DFT results

Formula  Space group  Case  Theory  Remark  Result
Pt on W's site in free-standing monolayer 2H-WSe2  -  -  r²SCAN+rVV10 with spin–orbit coupling  such values missed their lab check  (2-/-) charge transition level above the VBM 1.82 eV; (2-/-) charge transition level below the CBM -0.41 eV; charge-state transition energy E(-1/-2) on the absolute vacuum scale -3.27 eV
amorphous 3:1:2 indium-gallium-zinc oxide  -  Zn atom (bonded to 4 O at 1.92 to 2.04 Å), sample 1, generated by quenching, no defect introduced  HSE06 on r²SCAN geometries  such values missed their lab check; a learned potential made the glass  ⁶⁷Zn quadrupolar coupling constant C_Q 16.6 MHz
Ta2Si  I4/mcm  0.2 at.% excess Ta  r²SCAN + transition-state theory with r²SCAN vibrations  this method missed its lab check on diffusion in compounds; a lower path may exist  in-plane (basal) diffusion activation energy Q of Si at 300 °C (net atomic transport, not tracer) 5.72 eV; log10 of the mass-transport (not tracer) diffusion coefficient of Si in cm²/s at 100 °C in the basal plane -77.3; log10 of the mass-transport (not tracer) diffusion coefficient of Si in cm²/s at 300 °C in the basal plane -50.2; log10 of the mass-transport (not tracer) diffusion coefficient of Si in cm²/s at 400 °C in the basal plane -42.8; D_0 of Si for net transport (not tracer), ⟂ c 1 cm²/s; ΔV* for Si diffusion ⊥ c (net transport, not tracer) 1.10 atomic volumes
Ir  Fm-3m  free-standing 1.78 nm thick (111) film, 8 atomic layers thick, top surface covered by an ordered hydrogen overlayer at 7.8 atoms nm⁻²  DFT-r2SCAN  -  relaxed d_1,2 (top layer = 1) 2.193 angstrom; relaxed d_2,3 (top layer = 1) 2.223 angstrom; relaxed d_3,4 (top layer = 1) 2.228 angstrom
bare IrO₂(110) surface  -  etch step ClF3(g) → ClF (near the surface, with no covalent bond to it) + 2 F (each on 1 Ir) (ClF3 breaking its Cl-F bond), surface unit cell of 1.20 nm²  r²SCAN+rVV10  a structure isn't fully relaxed  ΔE_ZPE for the reaction, from isolated reactants to product 0.03 eV
dissociative electron attachment to gas-phase B(O)H yielding BO⁻ + H  -  -  r²SCAN-D4//ωB97X-D3(BJ)  not checked against measurements  0 K thermochemical limit for the reaction 2.25 eV
low-density amorphous InGaZnO₄ (5.53 g/cm³)  -  Ga atom (bonded to 4 O; 3.89 Å from the defect) at an O vacancy holding one H (charge -1; as H on metal; the missing O was bonded to 1 Ga and 3 Zn; nearest metals Zn at 2.0 Å, Ga at 2.2 Å, Zn at 2.5 Å, Zn at 2.5 Å and Zn at 2.7 Å)  DFT-r2SCAN  not checked against measurements; a learned potential made the glass; it may ionize in a larger cell; metals trap two of the electrons, and in HSE06 such forms are almost never as stable as charge +1; without the cell's charged background, about 0.2 eV higher per unit of positive charge; with the core hole its sign may differ  ΔE_B(Ga 1s, initial state) with respect to the pristine-film Ga average 0.15 eV; initial-state gallium 1s core-electron binding energy minus that of the same atom without the defect -0.19 eV
a-SiCN:H (39 at.% H, Si₃₆N₂₂C₂₈H₅₄)  -  reaction Si-C + HF → Si-F + H-C of one molecule with one Si-C bond, site-averaged over 3 representative bonds  PBE0-D3(BJ) on r²SCAN+rVV10 geometries  the same calculation in r2SCAN+rVV10 missed its lab check on reaction energies; the glass is a bond-switching model  ΔE_rxn (vs. free molecule + empty glass, negative = favourable) -0.20 eV
aqueous [Cu(C7H6N2)(OH)(H2O)4]⁺  -  octahedral, doublet, ligand bound by 1 ring N, protonated at ring N; ligand, in any protonation state: benzimidazole  ωB97M-V/SMD//B3LYP-D4 with no outer waters  -  Wiberg index of the bond between copper and the ligand's endocyclic nitrogen 0.23; Cu-OH bond order (Wiberg) 0.34; WBI_min(Cu–OH2) 0.08; max. WBI(Cu–OH2) 0.10
the gas-phase dissociative electron attachment e⁻ + Ta(NtBu)(NMe2)2 → Ta(NtBu)(NMe2)⁻ + NMe2  -  -  B2GP-PLYP-D3(BJ)//ωB97X-D3(BJ)  not checked against measurements  0 K thermochemical limit for the reaction 3.48 eV
the aqueous cleavage of the Si-Si bond of SiH2(OH)-Si(GeH3)3 (a cluster model of SiGe) by F⁻  -  3 further explicit waters, etchant at 1 mol/L, associative path  LC-ωPBE-D3(BJ)/SMD//B3LYP-D4  this method missed its lab check  free energy of activation ΔG_act (25 °C, max. rise from reactants or any prior minimum) 59.1 kJ/mol; log10(k_Eyring/s⁻¹) per bond at 25 °C with 1 mol/L etchant 2.4
polar orthorhombic (Pca21) HfO₂ with Ca on 9.38% of the cation sites and compensating vacancies on 4.69% of the O sites  -  fully relaxed (zero stress), one Hf₂₉Ca₃O₆₁ SQS realization, single ferroelectric domain, Voigt axes 1 ∥ long lattice vector and 3 ∥ P counted from fluorite  DFT-HSE06  not checked against measurements; the polar phase is strongly distorted; a more distorted form of the stress-free polar phase is lower  stiffness coefficient C11 293 GPa; stiffness coefficient C22 382 GPa; stiffness coefficient C33 391 GPa; stiffness coefficient C23 125 GPa; stiffness coefficient C13 95 GPa; stiffness coefficient C12 117 GPa
gas-phase dissociative ionization e⁻ + BCl3(NCMe) → BCl3⁺ + MeCN + 2 e⁻  -  NCMe: acetonitrile  ωB97M-V//ωB97X-D3(BJ)  not checked against measurements  0 K thermochemical limit for the reaction 11.72 eV
ZrO₂ in its polar orthorhombic Pca2₁ form with Ge replacing 12.5% of the cations, the dopants placed on neighbouring sites  -  stress-free Zr₂₈Ge₄O₆₄ cell, monodomain, 1 = long axis, 3 = polarization direction with fluorite as the nonpolar reference  DFT-HSE06  not checked against measurements  stiffness coefficient C44 83 GPa; stiffness coefficient C55 34 GPa; stiffness coefficient C66 93 GPa
gas-phase dissociation Si(OMe)3⁻ → Si(OMe)2 + OCH3⁻  -  -  ωB97M-V//ωB97X-D3(BJ)  not checked against measurements  dissociation energy at 0 K 2.67 eV
gas-phase ligand exchange NbH3Cp2 + Al(CH3)3 → NbH2(CH3)Cp2 + AlH(CH3)2  -  -  ωB97M-V//ωB97X-D3(BJ)  not checked against measurements  ΔH of reaction at 298 K 74.8 kJ/mol; reaction free energy ΔG at 100 °C and 1 bar 76.3 kJ/mol; reaction free energy ΔG at 200 °C and 1 bar 76.4 kJ/mol; reaction free energy ΔG at 300 °C and 1 bar 76.3 kJ/mol; reaction free energy ΔG at 400 °C and 1 bar 76.2 kJ/mol
(110) surface of molybdenum carrying 8.0 F per nm² on the terrace  -  etch step *MoOF2 + *F → MoOF3(g) (the Mo is an adatom, and takes F from the terrace), surface unit cell of 1.12 nm²  r²SCAN+rVV10  not checked against measurements; a structure isn't fully relaxed; the open-shell product is less sure  ΔE_des of the gaseous product 3.88 eV; negative of the adsorption energy of the gaseous product in its most stable adsorbed form found 4.29 eV
MoSi₂ (molybdenum silicide)  I4/mmm  substitutional Ag on the Mo site (Ag_Mo), chemical potentials bounded by the elemental phases or spontaneous vacancy formation, competing compounds not considered  PBEsol on r²SCAN geometries  not checked against measurements; may not be converged with the cell's size  Ag impurity formation energy in the Mo-rich limit, referenced to bulk Ag 4.01 eV; Ag impurity formation energy in the Si-rich limit, referenced to bulk Ag 2.21 eV
hydroxylated α-cristobalite SiO₂(101) with 4.9 single silanols per nm²  -  reaction O-Si(nPr)Cl2* + H → O-SiCl2* + C3H8 (ligand's removal by a hydrogen atom; following O-H* + Si(nPr)Cl3 → O-Si(nPr)Cl2* + HCl; the grafted Si is bonded to one O of the surface), surface cell area 1.63 nm²  r²SCAN+rVV10  -  transition-state interatomic distance of the H–C bond made in the reaction 1.46 angstrom; transition-state interatomic distance of the Si–C bond broken in the reaction 2.08 angstrom; lower bound on the imaginary vibrational wavenumber of the transition state 1216 1/cm
gas-phase abstraction Rh(C2H4)2(acac) + H → Rh(CH3C(O)CHC(CH2)O)(C2H4)2 + H2  -  acac: acetylacetonate  transition-state theory with Eckart tunneling on r²SCAN-D4//ωB97X-D3(BJ)  not checked against measurements  log10 k_HPL at 100 °C (k in cm³/molecule/s) -10.6; log10 k_HPL at 200 °C (k in cm³/molecule/s) -10.5; log10 k_HPL at 300 °C (k in cm³/molecule/s) -10.5; log10 k_HPL at 400 °C (k in cm³/molecule/s) -10.4
reaction SiN(CH3)2* → N(CH3)2* + Si* on Si/Ti-terminated C54-TiSi2(131) (axes a < b < c)  -  -  harmonic transition-state theory on RPBE//rev-vdW-DF2  -  lg(k_fwd/s⁻¹) at 200 °C 10.7; lg(k_fwd/s⁻¹) at 300 °C 11.2; lg(k_fwd/s⁻¹) at 400 °C 11.5; log10 of the backward rate constant in site⁻¹ s⁻¹ at 300 °C and unit coverages 8.8
bare AlN(10-10) surface  -  N atom (bonded to 2 H and C, and to Al of the surface; donating an H bond to N) of intact adsorbed aniline, 1.08 nm⁻² coverage  HSE06 ΔSCF on r²SCAN+rVV10 geometries  not checked against measurements  N 1s photoemission binding-energy shift ΔE_b from the N site bonded to 2 H and C in an isolated aniline molecule 0.55 eV
amorphous InGaO_x (In/Ga = 2/1)  -  O atom (bonded to 1 In and 2 Ga; 3.68 Å from the defect) at interstitial H (charge +1; as a hydroxyl; nearest metals Ga at 2.5 Å, Ga at 2.6 Å, Ga at 2.6 Å, In at 2.8 Å and In at 2.9 Å)  DFT-r2SCAN  such values missed their lab check; a learned potential made the glass  C_Q(¹⁷O) 4.21 MHz; η (EFG) 0.71
hexagonal ReB₂  -  -  TASK  not checked against measurements  G/A (ballistic) across (0001) 0.878 ×10¹⁵ S/m²; G/A (ballistic) across (10-10) 0.458 ×10¹⁵ S/m²; G/A (ballistic) across (11-20) 0.449 ×10¹⁵ S/m²; G/A (ballistic) across (10-11) 0.570 ×10¹⁵ S/m²; ballistic conductance per area, mean over all planes 0.668 ×10¹⁵ S/m²